Computed values

Ru2Mo4NbTi (R-3m), (11-20) slab, 8.8 Å film
functional: HSE06
calculated band gap: 0.0 eV

Mn2Bi3 (R-3c), (0001) surface, 8.7 Å film
functional: HSE12
remark: doubtful: it includes the strain energy of another functional's geometry
surface energy: 0.7 J/m2

Au2La3Si4 (C2/m), (001) slab, 8.3 Å film
functional: PBEsol
work function: 3.9 eV

NbTi2CN2 (I4mm), (110) slab, 8.6 Å film
functional: r²SCAN
surface energy: 1.6 J/m2

NiSbO2 (C222_1), (110) slab, 8.8 Å film
functional: PBEsol+U
electron affinity: 3.8 eV

HfNbAg (P4/nmm), (100) surface, 5.1 Å film
functional: HSEsol
remark: doubtful: it includes the strain energy of another functional's geometry
surface energy: 2.1 J/m2

MnTiO4 (P2_1/c)
functional: PBEsol+DMFT
largest lasting moment of a d shell in the paramagnet: 2.929 μB
largest instantaneous moment of a d shell: 3.135 μB

BiCu2YO2Se2 (P4mm), Ti dopant on an Y site (Ti_Y), 1 in 4
functional: HSE06
remark: doubtful: it includes the strain energy of another functional's geometry
substitution energy: 2.5 eV

Zn5BeS3Se3 (Cm)
functional: r²SCAN
calculated widest gap near the Fermi level: 2.417 eV
calculated gap between filled and empty levels: 2.417 eV

ordered InP0.5Sb0.5 (P3m1), neutral In-on-P antisite defect (In_P) (site 2 of 3), 36-atom cell
functional: r2SCAN+D3(BJ)
remark: doubtful: the moment doesn't fit the electron count, so bands are partly filled on this k-mesh
net spin moment of the cell: 1.197 μB
largest spin moment on one atom: 0.143 μB

Au2Pt7 (P-31m), (0001) slab, 6.9 Å film
functional: r²SCAN
work function: 5.8 eV

Mo2W3NbC3 (P3m1), Mn dopant on a Nb site (Mn_Nb), 1 in 4
functional: r2SCAN+rVV10
density of states within about 0.4 eV of the Fermi level: 0.448 states/eV per atom

Ni2PtMo (Pnma), Au dopant on a Pt site (Au_Pt), 1 in 8
functional: r²SCAN
substitution energy: 1.2 eV

AgCuAsO4 (I-4)
functional: HISS
remark: doubtful: it relaxed to a cell whose proportions differ from the given one's by over 8%
calculated widest gap near the Fermi level: 3.847 eV
calculated gap between filled and empty levels: 3.847 eV
largest spin moment on one atom: 0.824 μB

W3NbTa2C6 (Cm), Hf dopant on a W site (Hf_W) (site 2 of 3), 1 in 6
functional: r²SCAN
density of states within about 0.4 eV of the Fermi level: 0.513 states/eV per atom

LaO2 (P-1)
functional: r²SCAN
lattice constant a: 3.950 Å
lattice constant b: 6.022 Å
lattice constant c: 6.982 Å